Q: What does r2SCAN with a full core hole give for an O atom (neighbours Ga at 1.86 Å (which has 4 O), In at 2.06 Å (5 O), In at 2.21 Å (6 O)) in InGaZnO4 with an amorphous structure (defect-free, quenched sample 8, rearranged to a lower-energy structure, broadened by 1 eV, energy axis aligned to the experimental ZnO peak) (remark: not checked against measurements; a learned potential made the glass)?
A: The cross section at the 1st of 3 maxima in the O K-edge NEXAFS spectrum is 0.86 Mb, the absolute height of the 2nd of 3 peaks in the oxygen K-edge absorption spectrum is 1.15 Mb and the oxygen K-edge X-ray absorption cross section at peak 3 of 3 is 0.48 Mb.